tetragonal Zr2AgNi3In2 intermetallic (P-4m2), -1.5% uniaxial strain along [001] | r2SCAN+SOC | electronic DOS in a window of about ±0.2 eV centered on the Fermi energy 0.636 states/eV per atom
trigonal Ba2MnZnO2SeS (P3m1) | r2SCAN | conduction-band effective mass 0.32 m_e
Rb3ScF6 (Fm-3m) | LDA | volume 18 Å^3/atom
tetragonal Al2SnSe (aluminum tin selenide) (I-42d) | SevenNet-0 (machine-learned potential) | G_VRH 12.68 GPa | VRH-averaged elastic modulus E 34.80 GPa | C11 57.39 GPa | C12 44.74 GPa | C13 37.39 GPa | C33 55.05 GPa
tetragonal ordered W0.75Mo0.25O3 (I4mm), at 9 GPa | HSE06 | relative change in volume ΔV/V0 -5.006 %
triclinic C8H12N4 (P-1), -2.4% uniaxial strain along [001] | HSE06+D3 | maximum first-shell bond length around carbon 1.528 angstrom
monoclinic TlSbP2S6 (P21) | PBEsol | ΔHf -0.3 eV per atom
Ga5Al2As4P3 (R3m) | PET-OMAD-S (machine-learned potential) | bulk elastic modulus 71 GPa